A (231) slab of Fe₄Si in I4/m was studied in r²SCAN, where its surface energy γ equals 2.2 J/m2.
Within r²SCAN, a (102) slab of Cu₄KS₃ in P4/mmm is found to have a surface energy γ of 0.3 J/m2.
The (01-11) surface of ZrWMoO8 in P3m1 was studied in r2SCAN+D4, where its surface energy γ equals 0.6 J/m2.
A (110) slab of GaInTe₃ in Cc was studied in r²SCAN (remark: may be polar), where its surface energy γ equals 0.4 J/m2.
Within r²SCAN, the (100) surface of Mg15PtHf8O32 in P1 is found to have a surface energy γ of 0.8 J/m2.
Within r²SCAN, the (010) surface of Zn2GaAsN4 in Pmn21 is found to have a surface energy γ of 1.2 J/m2.
Within r²SCAN, the (301) surface of YCuO3 in Pnma (remark: may be polar) is found to have a surface energy γ of 1.3 J/m2.
A (210) slab of ZnPtBa in Pnma was studied in r²SCAN (remark: perhaps lowered by a distortion), where its surface energy γ equals 0.6 J/m2.
A (011) slab of PdPt₂Si in Pnma was studied in r²SCAN, where its surface energy γ equals 1.5 J/m2.
Within r²SCAN, a (010) slab of Co₆FeMn₅ in Cmmm is found to have a surface energy γ of 2.4 J/m2.
Within r2SCAN+rVV10, a (100) slab of rubidium lead bromide in Pnma is found to have a surface energy γ of 0.2 J/m2.
A (110) slab of L12 AgCu₃ in Pm-3m was studied in RPBE, where its surface energy γ equals 1.0 J/m2.
Within r²SCAN, the (100) surface of Hf4Co2In3Ga2 in P2/m is found to have a surface energy γ of 1.2 J/m2.
Within r2SCAN+rVV10, a (11-1) slab of Cd₄SiSe₆ in Cc is found to have a surface energy γ of 0.5 J/m2.
A (11-2) slab of Nb₃Rb₂F₉ in C2/m was studied in r²SCAN, where its surface energy γ equals 0.2 J/m2.
Within r²SCAN, a (0001) slab of gurimite (barium orthovanadate) is found to have a surface energy γ of 0.6 J/m2.